First-principles data

Q: What does r²SCAN give for the F-N pair (F off-centre on a vacant Ru site and interstitial N) in Ru (space group P63/mmc) (96-site supercell, 2.42 Å apart, sharing no host neighbours, F beside 3 Ru, N beside 5 Ru) (remark: not checked against measurements; may include binding to the vacancy beside F; the interaction reaches far, so further shells and periodic images may matter)?
A: The pair binding energy (positive when binding is favorable) is 1.313 eV.

Task: estimate the r2SCAN+rVV10 result for OH adsorbed on GaN(10-10), with one OH on each top Ga and one H on each top N (non-dissociative adsorption, θ = 1.01 nm⁻²) (remark: at best metastable, as a reacted form is lower in r2SCAN+rVV10).
Answer: shortest hydrogen bond (O-H···O), adsorbate H to acceptor 1.73 Å and largest change in O–H bond distance upon adsorption 0.021 Å

Q: What does r2SCAN+rVV10 give for polar orthorhombic Hf0.5Zr0.5O2 (space group 29) with a cation-site Ti fraction of 12.5% ((111) epitaxial film, +2% biaxial strain, alloy modeled by one Hf14Zr14Ti4O64 SQS, polarization reversal of 32 formula units along the lowest path found without constraints)?
A: The volume per cation at the transition state is 33.76 Å^3 and the calculated energy band gap (at the transition state) is 3.60 eV.

Task: estimate the r²SCAN result for an O atom (bonded to 2 In and 2 Zn; 2.85 Å from the defect) at interstitial H (charge +1; as a hydroxyl; nearest metals Zn at 2.4 Å, Zn at 2.5 Å, In at 2.7 Å, In at 2.7 Å and Zn at 3.0 Å) in amorphous In-Zn-O with In:Zn = 1:2 (remark: such values missed their lab check; a learned potential made the glass).
Answer: electric quadrupole coupling constant C_Q of the O-17 nucleus 2.60 MHz and quadrupolar asymmetry 0.52

Task: estimate the transition-state theory on rev-vdW-DF2 with r2SCAN+rVV10's prefactor result for a single Ni adatom on monolayer 1T-PtSe2 (remark: the same calculation in r2SCAN+rVV10 missed its lab check on barriers).
Answer: hopping rate per path in the easiest direction at 25 °C 4.8e+06 s⁻¹, hopping rate per path in the easiest direction at 100 °C 7.8e+07 s⁻¹, hopping rate per path in the easiest direction at 250 °C 1.9e+09 s⁻¹ and hopping rate per path in the easiest direction at 400 °C 1.1e+10 s⁻¹

Task: estimate the r2SCAN molecular dynamics result for one impact of a neutral 25 eV Ar atom on Si(100)-(2×1), with one H on each dimer atom, after adding 5.1 HF per nm² (incident along the surface normal, on a trajectory passing 1.55 Å from the F atom 0.4 Å above the top and 1.44 Å from the Si atom 0.5 Å below the top, substrate at 0 K) (remark: one trajectory, not a mean).
Answer: end-of-run kinetic energy of the non-escaping atoms at t = 437 fs 9.20 eV, change in potential energy ΔU at the end of the trajectory, t = 437 fs 8.38 eV and cumulative energy removed by heat-bath damping at the end of the run (t = 437 fs) 5.67 eV

Q: What does r²SCAN give for amorphous In2O3 (in cells of 150 atoms) (remark: a learned potential made the glass; sensitive to soft modes)?
A: The ionic part of the static dielectric constant is 12.4.

Q: What does HSE give for the vacancy-Ga pair (V_O–Ga_Ti) in rutile TiO2 (space group P42/mnm) (charge +2, spin 1/2, about C1 symmetry, nucleus: Ti with 6 O at 1.87 to 2.14 Å, 2.14 Å from the atom with the most spin)?
A: The A_iso(⁴⁷Ti) is 2.96 MHz, the ⁴⁷Ti anisotropic hyperfine coupling b (A∥ = a + 2b) is -0.15 MHz, the ⁴⁷Ti quadrupolar coupling constant is -22.8 MHz, the η_EFG is 0.50, the spin density integrated over the atom's Voronoi cell is -0.019 electrons and the site-projected net spin of s character (PAW sphere) is -0.001 electrons.

Q: What does r²SCAN give for an In atom (bonded to 6 O; 2.88 Å from the defect) at interstitial H (charge +1; as a hydroxyl; nearest metals Ga at 2.3 Å, In at 2.4 Å, In at 2.6 Å, Ga at 2.7 Å and In at 2.9 Å) in amorphous In-Ga-O with In:Ga = 1:2 (remark: not checked against measurements; a learned potential made the glass; without the cell's charged background, about 0.2 eV higher per unit of positive charge; with the core hole its sign may differ)?
A: The In 1s binding energy shift in the initial-state approximation, relative to the In mean in the pristine film is -0.09 eV and the change in the atom's initial-state In 1s binding energy on introducing the defect is 0.18 eV.

Task: estimate the r²SCAN result for cleavage on the (001) plane of Ni2Si (space group Pnma) (Co2Si-type structure, axes b < a < c, cut between atomic planes 0.63 Å apart, with Ni outermost on both sides).
Answer: rigid-body separation energy E_sep at a crack opening of 1.05 Å 2.684 J m⁻², rigid-body separation energy E_sep at a crack opening of 1.4 Å 3.389 J m⁻², rigid-body separation energy E_sep at a crack opening of 1.9 Å 4.011 J m⁻², rigid-body separation energy E_sep at a crack opening of 2.6 Å 4.423 J m⁻², rigid-body separation energy E_sep at a crack opening of 3.6 Å 4.638 J m⁻² and decohesion energy for complete rigid separation 4.724 J m⁻²

Task: estimate the TASK result for near-interfacial C-site Si in the SiO2/4H-SiC(1-100) system (site coordinated to 4 Si in the 4H-SiC layer, at a distance of 5.6 Å from interface 1) (remark: one site in one model; one charge is only metastable; the same calculation in HSE06 missed its lab check).
Answer: trap energy ET − EV for the +2/+1 transition, with EV of 4H-SiC -0.21 eV

Task: estimate the GGA-PBEsol result for wurtzite GaN co-doped with Li (8.33% of cation sites) and Ti (16.7% of cation sites) (zero stress, one Ga36Ti8Li4N48 special quasirandom structure (SQS)) (remark: not checked against measurements).
Answer: c-axis longitudinal acoustic velocity with piezoelectric stiffening 7.34 km/s

Q: What does PBEsol ΔSCF on r2SCAN geometries give for a selenium divacancy (V_Se–V_Se) in sphalerite ZnSe (charge +2, atom: Zn with 2 Zn at 2.57 to 3.28 Å and 2 Se at 2.58 to 2.75 Å, part of the defect) (remark: such values missed their lab check, which had only other elements)?
A: The ΔEB(Zn 2p) relative to the perfect crystal is 0.65 eV.

Q: What does r2SCAN+rVV10 give for a gain peak (mostly the umbrella of CH3 bonded to Pt) in the infrared difference spectrum (after less before, reacting groups only, field normal to the surface, 20 cm-1 line width) of the step Pt(MeCp)Me3 → C9H15Pt* + H* (Pt(MeCp)Me3 dissociates at a C-H bond of the ring's methyl) on Ir(111) with no preadsorbed species (cell area 1.0 nm²) (remark: such values missed their lab check in r2SCAN+rVV10; the product may have lower forms)?
A: The harmonic frequency is 1272 cm^-1.

Task: estimate the HSE06 (relaxed in HSE06) result for F_O in a-InGaZnO4 (on O site, pre-defect bond distances 1.91 Å to Ga and 2.14/2.26/2.33 Å to In) (remark: a learned potential made the glass; not checked against measurements; one site in one model).
Answer: Fermi level, counted upwards from the conduction band minimum, at which the ion takes two electrons and parts into a neutral O vacancy and a distant ion (charge +1) 0.99 eV

Q: What does PBE0-D3(BJ)/SMD//B3LYP-D4 give for the aqueous cleavage of the Ga-O bond of Ga(OH)2(H2O)-OZn(OH)(H2O)2 (a cluster model of an oxide of In, Ga, Zn or Sn, such as IGZO or ITO) by HF with H3O⁺ (extra explicit H2O: 3, etchant: 1 mol/L, preassociated, pathway: metal binds incoming ligand first) (remark: this method missed its lab check; includes the metal's uptake of water; the metal may hold too few waters; forms with a further bridge, which can be much lower, were left out)?
A: The free energy of the Ga–F bond-forming transition state TS1 relative to the isolated reactants at 25 °C is -39.1 kJ/mol and the ΔG(TS2, Ga–O cleavage + 2 H transfers) vs. separated reactants at 25 °C is -38.2 kJ/mol.